With PBE, we obtain for AgCu2Co (P-6m2) a near-Fermi-level density of states (DOS, window half-width ≈ 0.2 eV) of 0.663 states/eV per atom, an avg. Fermi velocity v_F of 4.494 10⁵ m/s, a spin polarization near E_F of -48.66 % and a maximum site-projected spin moment of 1.701 Bohr magnetons.